DFT results

Task: estimate the r2SCAN+D3(BJ)-ATM result for a neutral S vacancy in Hf4ZnN2S (P-6m2) (32-atom cell, from the pure elements).
Answer: formation energy 4.12 eV

Task: estimate the rMS-RPBEl result for Ga$_{7}$N$_{3}$As$_{4}$ (#146) (remark: doubtful: it includes the strain energy of another functional's geometry).
Answer: formation energy -0.15 eV per atom